First-principles data

According to DFT-r2SCAN, one impact of a neutral 50 eV Ar atom on α-quartz SiO₂(0001) with 9.7 geminal silanols per nm², F-substituted at 6.3 OH sites per nm² (incident along the normal, aimed at a point 0.1 Å from the highest Si atom, on a line that passes 1.10 Å from F 0.1 Å above the top and 1.50 Å from O 0.4 Å below the top, slab at 0 K, at the moment of the greatest force on the projectile) (remark: not checked against measurements; one trajectory, not a mean) has a potential energy with respect to the substrate at rest and the projectile at infinite separation of 18.68 eV.
According to r²SCAN+rVV10//rev-vdW-DF2, BH₃* dissociation to BH₂* + H* on Cl/Ir(111) with 7.8 Cl atoms/nm² (1.03 nm² cell) (remark: the same calculation in rev-vdW-DF2 missed its lab check on clean surfaces' barriers; the search may have missed a lower arrangement of the layer; any barrier to entering the layer is left out; the saddle is mainly another motion than the bond's breaking; further bonds break past the saddle) has an ETS − E(gas-phase reactant) of -1.92 eV.
At the LAK on r²SCAN geometries level, an In atom (bonded to 6 O; 3.61 Å from the defect) at an O vacancy (charge +2; the missing O was bonded to 1 In, 1 Ga and 2 Zn; nearest metals Ga at 2.3 Å, Zn at 2.3 Å, Zn at 2.5 Å, In at 2.6 Å and Zn at 3.1 Å) in amorphous In-Ga-Zn-O (In:Ga:Zn = 3:2:1) (remark: such values missed their lab check, which had only other elements; a learned potential made the glass) shows a ¹¹⁵In nuclear quadrupole coupling constant (C_Q) of -192 MHz.
At the r²SCAN on r²SCAN+rVV10 geometries level, the adsorbed product of the step O-H* + Ta(NtBu)(NEt2)3 → O-Ta(NtBu)(NEt2)2* + HNEt2 on amorphous HfO₂ surface with OH at an areal density of 6.7 nm⁻² (coverage 0.84 per nm²) (remark: one small patch, and a learned potential made the glass; the product may have lower forms) shows an adsorption-induced vacuum level shift ΔE_vac (relative to the surface without adsorbate) of 0.02 eV.